Calculated properties

Formula & Space group & System & Method & Remark & Result \\
\hline
amorphous InGaZnO4 with 6.9 OH/nm² & - & reaction O-H* + HfCl4 → O-HfCl3* + HCl (first ligand exchange), 1.16 nm² surface cell & ωB97M-V//r2SCAN+rVV10 & r2SCAN+rVV10 missed its lab check on barriers; a more strongly bound state lies off this path; one patch of a glass that a learned potential made & surface reaction barrier from the adsorbed reactant, E_act 1.37 eV; overall barrier height, largest energy difference between any state and a later, higher one, counting desorption 1.39 eV \\
zero-bias (short-circuit) wurtzite Al0.67Sc0.33N(0001) capacitor with two SrO-terminated SrIrO3(001) contacts & - & 8 cation planes thick, ordered alloy with zigzag chains of the rarer cation, cubic perovskite SrIrO3 strained to fit the film, single domain, polarity named as it started, at the interface that the polarization points toward & r2SCAN+rVV10 & not checked against measurements; the electrode is strained by up to 5.1%; the film didn't stay uniform, so its phase and any polarization are only the starting ones; an electrode reconstructed; an interface reacted & Al(film)–O(electrode) contacts per unit interface area 4.8 per nm²; length of the shortest contact between aluminum in the film and oxygen in the electrode 1.74 Å; avg. contact length, film Al to electrode O 1.75 Å; Sc(film)–O(electrode) contacts per unit interface area 1.2 per nm²; length of the shortest contact between scandium in the film and oxygen in the electrode 1.89 Å; avg. contact length, film Sc to electrode O 1.89 Å \\
gaseous IrCl & - & name: iridium monochloride & ωB97M-V//ωB97X-D3(BJ) & the singlet is spin-contaminated, so the true gap is probably about twice this & ΔE_elec(singlet − triplet) 0.36 eV \\
Y5Si3 & P63/mcm & r2SCAN structure & HSE06 + Boltzmann transport with a constant mean free path & the same calculation in r2SCAN missed its lab check & nH(295 K) from the magnitude of the mean Hall coefficient 0.387 ×10²² cm⁻³; Hall-effect mobility at 295 K per nm of carrier mean free path 3.83 cm²/Vs \\